Computed values

| crystal | space group | case | functional | remark | result |
|---|---|---|---|---|---|
| orthorhombic PtSi | - | - | LAK | not checked against measurements; the lattice has imaginary phonons at 295 K in one or more functionals | ballistic conductance per unit area across the (111) plane 0.450 ×10¹⁵ S/m²; mean ballistic G/A, averaged over all planes 0.443 ×10¹⁵ S/m² |
| yttrium rhenium boride Y3ReB7 | Cmcm | r2SCAN-relaxed structure, a < c < b | HSE06 | - | ballistic conductance per unit area across the (001) plane 0.131 ×10¹⁵ S/m²; ballistic conductance per unit area across the (100) plane 0.255 ×10¹⁵ S/m²; ballistic conductance per unit area across the (010) plane 0.115 ×10¹⁵ S/m²; ballistic conductance per unit area across the (110) plane 0.250 ×10¹⁵ S/m²; ballistic conductance per unit area across the (101) plane 0.247 ×10¹⁵ S/m²; ballistic conductance per unit area across the (011) plane 0.132 ×10¹⁵ S/m² |
| ullmannite-type NiSbSe | - | crystal structure from r2SCAN | HSE06 | - | ballistic conductance per unit area across the (001) plane 0.326 ×10¹⁵ S/m²; ballistic conductance per unit area across the (110) plane 0.299 ×10¹⁵ S/m²; ballistic conductance per unit area across the (111) plane 0.306 ×10¹⁵ S/m² |
| tetragonal SrSi2 | - | crystal structure from r2SCAN | r2SCAN | - | ballistic conductance per unit area across the (001) plane 0.225 ×10¹⁵ S/m²; ballistic conductance per unit area across the (100) plane 0.314 ×10¹⁵ S/m²; ballistic conductance per unit area across the (110) plane 0.349 ×10¹⁵ S/m²; ballistic conductance per unit area across the (101) plane 0.309 ×10¹⁵ S/m²; ballistic conductance per unit area across the (111) plane 0.345 ×10¹⁵ S/m² |
| magnesium ruthenium boride Mg2Ru5B4 | Pbam | r2SCAN-optimized geometry with lattice parameters c < a < b | r²SCAN + SOC | - | ballistic conductance per unit area across the (001) plane 0.556 ×10¹⁵ S/m²; ballistic conductance per unit area across the (100) plane 0.254 ×10¹⁵ S/m²; ballistic conductance per unit area across the (010) plane 0.381 ×10¹⁵ S/m²; ballistic conductance per unit area across the (110) plane 0.327 ×10¹⁵ S/m²; ballistic conductance per unit area across the (101) plane 0.535 ×10¹⁵ S/m²; ballistic conductance per unit area across the (011) plane 0.542 ×10¹⁵ S/m² |
| tetragonal Mo5Si3 | I4/mcm | - | r²SCAN + SOC | not checked against measurements | ballistic conductance per unit area across the (001) plane 0.429 ×10¹⁵ S/m²; ballistic conductance per unit area across the (100) plane 0.490 ×10¹⁵ S/m²; ballistic conductance per unit area across the (110) plane 0.457 ×10¹⁵ S/m²; ballistic conductance per unit area across the (101) plane 0.442 ×10¹⁵ S/m²; ballistic conductance per unit area across the (111) plane 0.450 ×10¹⁵ S/m²; mean ballistic G/A, averaged over all planes 0.464 ×10¹⁵ S/m² |
| SrCu2As2 | I4/mmm | r2SCAN structure | LAK | - | ballistic conductance per unit area across the (001) plane 0.324 ×10¹⁵ S/m²; ballistic conductance per unit area across the (100) plane 0.392 ×10¹⁵ S/m²; ballistic conductance per unit area across the (110) plane 0.391 ×10¹⁵ S/m²; ballistic conductance per unit area across the (101) plane 0.380 ×10¹⁵ S/m²; ballistic conductance per unit area across the (111) plane 0.388 ×10¹⁵ S/m² |
| HfRh3 | Pm-3m | - | TASK | not checked against measurements | ballistic conductance per unit area across the (001) plane 1.00 ×10¹⁵ S/m²; ballistic conductance per unit area across the (110) plane 1.03 ×10¹⁵ S/m²; ballistic conductance per unit area across the (111) plane 1.06 ×10¹⁵ S/m²; mean ballistic G/A, averaged over all planes 1.03 ×10¹⁵ S/m² |
| lanthanum nickel carbide LaNiC2 | Amm2 | r2SCAN-relaxed structure, a < b < c | LAK | - | ballistic conductance per unit area across the (001) plane 0.321 ×10¹⁵ S/m²; ballistic conductance per unit area across the (100) plane 0.539 ×10¹⁵ S/m²; ballistic conductance per unit area across the (010) plane 0.415 ×10¹⁵ S/m²; ballistic conductance per unit area across the (110) plane 0.499 ×10¹⁵ S/m²; ballistic conductance per unit area across the (101) plane 0.501 ×10¹⁵ S/m²; ballistic conductance per unit area across the (011) plane 0.376 ×10¹⁵ S/m² |
| ScIr3Si7 | R-3c | r2SCAN structure | r²SCAN + SOC | its Fermi surface is small, so slight doping could change this greatly | ballistic conductance per unit area across the (0001) plane 0.0232 ×10¹⁵ S/m²; ballistic conductance per unit area across the (10-10) plane 0.0295 ×10¹⁵ S/m²; ballistic conductance per unit area across the (11-20) plane 0.0294 ×10¹⁵ S/m²; ballistic conductance per unit area across the (10-11) plane 0.0299 ×10¹⁵ S/m² |
| zirconium palladium antimonide ZrPdSb | Pnma | geometry optimized at the r²SCAN level, axis convention b < a < c | r2SCAN | - | ballistic conductance per unit area across the (001) plane 0.255 ×10¹⁵ S/m²; ballistic conductance per unit area across the (100) plane 0.308 ×10¹⁵ S/m²; ballistic conductance per unit area across the (010) plane 0.226 ×10¹⁵ S/m²; ballistic conductance per unit area across the (110) plane 0.250 ×10¹⁵ S/m²; ballistic conductance per unit area across the (101) plane 0.310 ×10¹⁵ S/m²; ballistic conductance per unit area across the (011) plane 0.233 ×10¹⁵ S/m² |
| L12 Al3Zr | - | - | HSE06 | not checked against measurements | ballistic conductance per unit area across the (001) plane 0.764 ×10¹⁵ S/m²; ballistic conductance per unit area across the (110) plane 0.763 ×10¹⁵ S/m²; ballistic conductance per unit area across the (111) plane 0.755 ×10¹⁵ S/m²; mean ballistic G/A, averaged over all planes 0.765 ×10¹⁵ S/m² |
| calcium nickel phosphide CaNi2P2 | I4/mmm | crystal structure from r2SCAN | PBEsol | - | ballistic conductance per unit area across the (001) plane 0.671 ×10¹⁵ S/m²; ballistic conductance per unit area across the (100) plane 0.568 ×10¹⁵ S/m²; ballistic conductance per unit area across the (110) plane 0.570 ×10¹⁵ S/m²; ballistic conductance per unit area across the (101) plane 0.592 ×10¹⁵ S/m²; ballistic conductance per unit area across the (111) plane 0.574 ×10¹⁵ S/m² |
| SrZn2Ge2 | I4/mmm | r2SCAN structure | PBEsol | - | ballistic conductance per unit area across the (001) plane 0.262 ×10¹⁵ S/m²; ballistic conductance per unit area across the (100) plane 0.324 ×10¹⁵ S/m²; ballistic conductance per unit area across the (110) plane 0.317 ×10¹⁵ S/m²; ballistic conductance per unit area across the (101) plane 0.320 ×10¹⁵ S/m²; ballistic conductance per unit area across the (111) plane 0.315 ×10¹⁵ S/m² |
| lutetium ruthenium germanide Lu4Ru7Ge6 | Im-3m | crystal structure from r2SCAN | r²SCAN + SOC | - | ballistic conductance per unit area across the (001) plane 0.255 ×10¹⁵ S/m²; ballistic conductance per unit area across the (110) plane 0.260 ×10¹⁵ S/m²; ballistic conductance per unit area across the (111) plane 0.262 ×10¹⁵ S/m² |
| D011 Al3Ni | - | - | LAK | not checked against measurements | ballistic conductance per unit area across the (111) plane 0.480 ×10¹⁵ S/m²; mean ballistic G/A, averaged over all planes 0.486 ×10¹⁵ S/m² |
| AlB2-type TaB2 | P6/mmm | - | LAK | not checked against measurements | ballistic conductance per unit area across the (0001) plane 1.35 ×10¹⁵ S/m²; ballistic conductance per unit area across the (10-10) plane 1.29 ×10¹⁵ S/m²; ballistic conductance per unit area across the (11-20) plane 1.31 ×10¹⁵ S/m²; ballistic conductance per unit area across the (10-11) plane 1.31 ×10¹⁵ S/m²; mean ballistic G/A, averaged over all planes 1.32 ×10¹⁵ S/m² |
| L12 ScGa3 | - | crystal structure from r2SCAN | PBEsol | - | ballistic conductance per unit area across the (001) plane 0.831 ×10¹⁵ S/m²; ballistic conductance per unit area across the (110) plane 0.830 ×10¹⁵ S/m²; ballistic conductance per unit area across the (111) plane 0.811 ×10¹⁵ S/m² |
| NbS | P-6m2 | r2SCAN structure | r2SCAN | - | ballistic conductance per unit area across the (0001) plane 1.07 ×10¹⁵ S/m²; ballistic conductance per unit area across the (10-10) plane 0.813 ×10¹⁵ S/m²; ballistic conductance per unit area across the (11-20) plane 0.817 ×10¹⁵ S/m²; ballistic conductance per unit area across the (10-11) plane 0.941 ×10¹⁵ S/m² |
| EuGe2-type BaSi2 | - | crystal structure from r2SCAN | PBEsol | - | ballistic conductance per unit area across the (0001) plane 0.292 ×10¹⁵ S/m²; ballistic conductance per unit area across the (10-10) plane 0.324 ×10¹⁵ S/m²; ballistic conductance per unit area across the (11-20) plane 0.328 ×10¹⁵ S/m²; ballistic conductance per unit area across the (10-11) plane 0.308 ×10¹⁵ S/m² |
| Chevrel phase InMo6S8 | - | crystal structure from r2SCAN | PBEsol | - | ballistic conductance per unit area across the (0001) plane 0.245 ×10¹⁵ S/m²; ballistic conductance per unit area across the (10-10) plane 0.182 ×10¹⁵ S/m²; ballistic conductance per unit area across the (11-20) plane 0.179 ×10¹⁵ S/m²; ballistic conductance per unit area across the (10-11) plane 0.214 ×10¹⁵ S/m² |
| hafnium nickel phosphide HfNiP | Pnma | geometry optimized at the r²SCAN level, axis convention b < a < c | r2SCAN | - | ballistic conductance per unit area across the (111) plane 0.340 ×10¹⁵ S/m² |
| RuSb | Pnma | r2SCAN structure, axes b < a < c | LAK | - | ballistic conductance per unit area across the (111) plane 0.655 ×10¹⁵ S/m² |
| nickel cadmium nitride Ni3CdN | Pm-3m | crystal structure from r2SCAN | r²SCAN + SOC | - | ballistic conductance per unit area across the (001) plane 0.551 ×10¹⁵ S/m²; ballistic conductance per unit area across the (110) plane 0.543 ×10¹⁵ S/m²; ballistic conductance per unit area across the (111) plane 0.536 ×10¹⁵ S/m² |
| Ca-Au compound CaAu | Cmcm | r2SCAN-relaxed structure, a < c < b | r²SCAN + SOC | - | ballistic conductance per unit area across the (001) plane 0.616 ×10¹⁵ S/m²; ballistic conductance per unit area across the (100) plane 0.394 ×10¹⁵ S/m²; ballistic conductance per unit area across the (010) plane 0.472 ×10¹⁵ S/m²; ballistic conductance per unit area across the (110) plane 0.414 ×10¹⁵ S/m²; ballistic conductance per unit area across the (101) plane 0.560 ×10¹⁵ S/m²; ballistic conductance per unit area across the (011) plane 0.601 ×10¹⁵ S/m² |
| Ba-Ag compound BaAg2 | P6/mmm | crystal structure from r2SCAN | PBEsol | - | ballistic conductance per unit area across the (0001) plane 0.231 ×10¹⁵ S/m²; ballistic conductance per unit area across the (10-10) plane 0.356 ×10¹⁵ S/m²; ballistic conductance per unit area across the (11-20) plane 0.358 ×10¹⁵ S/m²; ballistic conductance per unit area across the (10-11) plane 0.334 ×10¹⁵ S/m² |
| Ca4Rh3H12 | Im-3m | r2SCAN structure | r²SCAN + SOC | - | ballistic conductance per unit area across the (001) plane 0.326 ×10¹⁵ S/m²; ballistic conductance per unit area across the (110) plane 0.400 ×10¹⁵ S/m²; ballistic conductance per unit area across the (111) plane 0.445 ×10¹⁵ S/m² |
| L12 TaRh3 | - | crystal structure from r2SCAN | LAK | - | ballistic conductance per unit area across the (001) plane 0.747 ×10¹⁵ S/m²; ballistic conductance per unit area across the (110) plane 0.720 ×10¹⁵ S/m²; ballistic conductance per unit area across the (111) plane 0.733 ×10¹⁵ S/m² |
| SrPd2Bi2 | P4/nmm | r2SCAN structure | HSE06 | without dispersion, so weakly bound layers or chains may lie too far apart | ballistic conductance per unit area across the (001) plane 0.189 ×10¹⁵ S/m²; ballistic conductance per unit area across the (100) plane 0.451 ×10¹⁵ S/m²; ballistic conductance per unit area across the (110) plane 0.440 ×10¹⁵ S/m²; ballistic conductance per unit area across the (101) plane 0.427 ×10¹⁵ S/m²; ballistic conductance per unit area across the (111) plane 0.425 ×10¹⁵ S/m² |
| Ni5Ga3 | Cmmm | r2SCAN structure, axes c < a < b | PBEsol | - | ballistic conductance per unit area across the (001) plane 0.592 ×10¹⁵ S/m²; ballistic conductance per unit area across the (100) plane 0.642 ×10¹⁵ S/m²; ballistic conductance per unit area across the (010) plane 0.498 ×10¹⁵ S/m²; ballistic conductance per unit area across the (110) plane 0.574 ×10¹⁵ S/m²; ballistic conductance per unit area across the (101) plane 0.597 ×10¹⁵ S/m²; ballistic conductance per unit area across the (011) plane 0.585 ×10¹⁵ S/m² |
| Y5Si3C | P6_3/mcm | crystal structure from r2SCAN | LAK | - | ballistic conductance per unit area across the (0001) plane 0.369 ×10¹⁵ S/m²; ballistic conductance per unit area across the (10-10) plane 0.137 ×10¹⁵ S/m²; ballistic conductance per unit area across the (11-20) plane 0.136 ×10¹⁵ S/m²; ballistic conductance per unit area across the (10-11) plane 0.298 ×10¹⁵ S/m² |
| V2GaC | P63/mmc | r2SCAN structure | PBEsol | - | ballistic conductance per unit area across the (0001) plane 0.455 ×10¹⁵ S/m²; ballistic conductance per unit area across the (10-10) plane 0.688 ×10¹⁵ S/m²; ballistic conductance per unit area across the (11-20) plane 0.690 ×10¹⁵ S/m²; ballistic conductance per unit area across the (10-11) plane 0.687 ×10¹⁵ S/m² |